Computed values

r²SCAN+rVV10 gives the (001) surface of SrLa2Sb2Se3 [P4/nmm] a γ_surf of 0.50 J m⁻². r²SCAN predicts that the (10-1) surface of Cu11Au7Si2 [P1] has a γ_surf of 1.22 J m⁻². r²SCAN predicts that a (10-14)-oriented MgNi7Ti4O16 surface [No. 166] (remark: may be polar) has a γ_surf of 2.08 J m⁻². r²SCAN predicts that a (10-11)-oriented ordered Mn2Ga0.5Al0.5C surface [No. 187] has a γ_surf of 1.69 J m⁻².